indium orthovanadate-III by r2SCAN+rVV10 → formation energy -2.31 eV/atom
tetragonal PbNi2Sn2O7 (space group I4/mmm) by HSE06 (remark: not the ground state) → formation energy -1.41 eV/atom